Simulation summary

Compound  Case  Theory  Remark  Adsorbate-induced vacuum level shift relative to the adsorbate-free surface [eV]
amorphous SiO₂ bearing 4.1 OH groups per square nanometer  intact adsorbed HfCl4, surface concentration Γ = 0.69 nm⁻²  r2SCAN on r2SCAN+rVV10 geometries  one small patch, and a learned potential made the glass; the surface is metastable, as it has a lower form  0.83